Calculated properties

With r2SCAN shifted to the HSE06 gap, we obtain for titanite-type CaAlTaO5 a long-wavelength refractive index of 1.87, a high-frequency dielectric constant of 3.51, a n at 589 nm of 1.91, a long-wavelength birefringence of 0.013, a birefringence at a wavelength of 589 nm of 0.019 and a νd of 39.

With r2SCAN+rVV10, we obtain for Tl4SnTe3 in I4/mcm an energy offset between the first and second valence bands of 0.16 eV.

With r2SCAN+U, we obtain for ordered Na2.5Li0.5FeCO7P in Pm a main component Vzz of the EFG tensor at Li of 0.17 ×10²¹ V/m², an EFG asymmetry (Li) of 0.87, a Li quadrupolar coupling magnitude of 0.164 MHz and a frequency of the uppermost Li NQR line of 0.092 MHz.

With r2SCAN shifted to the HSE06 gap, we obtain for SrAl2P2 in P63/mmc a calculated absorption onset relative to the band gap of 1.39 eV, an optical absorption edge at 10 μm⁻¹ (direct transitions only) of 2.35 eV, a direct absorption coefficient at 589 nm of 1.6 per μm and an ideal solar cell efficiency for a 0.5 μm thick absorber with direct absorption only of 4.4 %.

With r2SCAN+rVV10, we obtain for La4GeP2Se in P2/m a V/N of 28.5 A^3/atom.

Calculations on Ag3FeO4 in I-42m with r2SCAN+U yield a main component Vzz of the EFG tensor at Fe of 1.57 ×10²¹ V/m², an EFG asymmetry (Fe) of 0.00, a main component Vzz of the EFG tensor at O of 1.98 ×10²¹ V/m², an EFG asymmetry (O) of 0.53, an O quadrupolar coupling magnitude of 1.22 MHz and a frequency of the uppermost O NQR line of 0.349 MHz.

Calculations on the 119Sn Mössbauer spectrum of BaNiRhSn2 in I-4m2 with r²SCAN yield a Sn isomer shift δ (vs. CaSnO3 or SnO2) of 1.89 mm/s, an electric quadrupole splitting at the tin nucleus of -1.09 mm/s, a main component Vzz of the EFG tensor at Sn of 12.8 ×10²¹ V/m² and an EFG asymmetry (Sn) of 0.45.

Calculations on CaSnSe2F in P4/nmm with r2SCAN+rVV10 yield a reflectivity (450 nm) of 27 %, a reflectivity (550 nm) of 15 %, a reflectivity (633 nm) of 16 % and a reflectivity (650 nm) of 17 %.

Calculations on La3IrSi3 in C2/m with r²SCAN yield a mean Bader charge on lanthanum atoms of 1.32 e, a mean Bader charge on iridium atoms of -1.89 e and a mean Bader charge on silicon atoms of -0.69 e.

With r2SCAN+rVV10 shifted to the HSE06 gap, we obtain for C10H9ClN4OS in P-1 an index of refraction at 589 nm for light polarized almost perpendicular to the ac-plane of 1.78, a 589 nm refractive index for polarization 24° off the c-axis of 1.85 and a refractive index at 589 nm for light polarized at 28° to a of 2.16.

Calculations on PdAu6Zn in I4/mmm with r²SCAN yield an interband ε2 at 0.5 eV of 59, an interband ε2 at 0.75 eV of 14, an interband ε2 at 1 eV of 6.0, an interband ε2 at 1.25 eV of 8.2, an interband ε2 at 1.5 eV of 8.0 and an interband ε2 at 2 eV of 10.

Calculations on Sr2YRhO6 in P21/c with r²SCAN yield a main component Vzz of the EFG tensor at Rh of -2.16 ×10²¹ V/m² and an EFG asymmetry (Rh) of 0.76.

Calculations on Ra2LaRuO6 in Fm-3m with r²SCAN yield an occupation n_5d per La atom of 1.4, a DOS-weighted average of E − E_VBM over occupied La 5d states of -3.10 eV, an occupation n_4f per La atom of 0.3, a DOS-weighted average of E − E_VBM over occupied La 4f states of -2.00 eV, an occupation n_4d per Ru atom of 5.5 and a DOS-weighted average of E − E_VBM over occupied Ru 4d states of -4.01 eV.

Calculations on Zr3Ru4Al in R-3m with r²SCAN yield a perceptual lightness L* of 76, an a* (CIELAB colour) of 0.00, a CIELAB yellow-blue coordinate b* of -1 and a colour coordinate C* (CIELAB) of 1.

Calculations on SrPd9Ga3 in C2/m with r²SCAN yield a DOS at the Fermi level of 0.38 per eV per atom.

With r²SCAN, we obtain for MgGa2Al6 in C2/m a main component Vzz of the EFG tensor at Mg of -0.49 ×10²¹ V/m², an EFG asymmetry (Mg) of 0.06, a Mg quadrupolar coupling magnitude of 2.35 MHz, a frequency of the uppermost Mg NQR line of 0.706 MHz, a main component Vzz of the EFG tensor at Ga of 2.24 ×10²¹ V/m² and an EFG asymmetry (Ga) of 0.04.

With r²SCAN, we obtain for Rb2Eu(CO3)2 in R-3m an average Bader volume of Rb of 24.5 Å^3, an average Bader volume of Eu of 19.0 Å^3, an average Bader volume of C of 3.5 Å^3 and an average Bader volume of O of 16.4 Å^3.

With r²SCAN, we obtain for Y10Ga3Bi3 in P-62m a DOS at the Fermi level of 0.47 per eV per atom.

Calculations on InIr4Se8 in F-43m with r²SCAN yield a Se 4p-band center vs. EF (occupied states) of -3.56 eV.

With r2SCAN+U, we obtain for Mn2O3(OH) in Pmc21 an energy above the ground-state hull of 6 meV atom⁻¹ and a calculated density of 4.45 g/cm³.

With r2SCAN+rVV10 shifted to the HSE06 gap, we obtain for Tl2CeCu2Se4 in C2/m a long-wavelength refractive index of 3.09, a high-frequency dielectric constant of 9.57, a n at 589 nm of 3.77, a long-wavelength birefringence of 0.300, a birefringence at a wavelength of 589 nm of 0.523 and an optical absorption edge at 1 μm⁻¹ (direct transitions only) of 1.43 eV.

With r²SCAN, we obtain for Ca2PtO4 in Imma a nearest-neighbour Pt–O distance of 2.04 Å and a nearest-neighbour Ca–O distance of 2.13 Å.

Calculations on SrY2In3 in P4/mmm with r²SCAN yield a rigidity modulus of 20.7 GPa, an E of 54.4 GPa, a Poisson's ratio ν of 0.31, a calculated density of 5.90 g/cm³, a bulk modulus B of 47.7 GPa and a universal anisotropy index A^U of 4.6.

With r2SCAN+rVV10, we obtain for Rb4Pu3HfSe8 in R-3m a μ_Pu of 5.01 Bohr magnetons and a μ_Hf of 0.09 Bohr magnetons.

With r²SCAN, we obtain for SrPdInGa in R3m a resistivity–mean free path product along the worst axis of 18.0 ×10⁻¹⁶ Ω m².

With r2SCAN+rVV10, we obtain for RbNaNpCl6 in P-31c a μ_Np of 2.86 Bohr magnetons.

Calculations on RbLi2VS4 in Ama2 with r2SCAN+rVV10 yield an electron m* (∥ c) of 1.8 m₀, an effective electron mass in the a direction of 3.6 m₀ and an electron mass parallel to the b-axis of 7.3 m₀.

With r²SCAN, we obtain for Y2Ga2Se in R-3m a shortest Ga–Ga distance of 2.45 Å, a nearest-neighbour Y–Ga distance of 2.95 Å and a nearest-neighbour Y–Se distance of 2.95 Å.

With r2SCAN+rVV10 shifted to the HSE06 gap, we obtain for Rb2MnTe2 in Ibam an index of refraction for a-polarized light (589 nm) of 2.22, a b-axis refractive index at 589 nm of 2.24 and a refractive index along the c axis at 589 nm of 2.38.

Calculations on CuIrTeO6 in C2/c with r2SCAN+U yield a main component Vzz of the EFG tensor at Cu of -19.7 ×10²¹ V/m², an EFG asymmetry (Cu) of 0.52, a Cu quadrupolar coupling magnitude of 105 MHz, a frequency of the uppermost Cu NQR line of 54.6 MHz, a main component Vzz of the EFG tensor at Te of 8.04 ×10²¹ V/m² and an EFG asymmetry (Te) of 0.59.

With r²SCAN, we obtain for NdP3O9·3H2O in P-6 (remark: 4f levels left out) an energy above the ground-state hull of 32 meV atom⁻¹ and a calculated density of 3.08 g/cm³.

Calculations on NbMo2Si6 in C222 with r²SCAN yield a DOS at the Fermi level of 0.25 per eV per atom.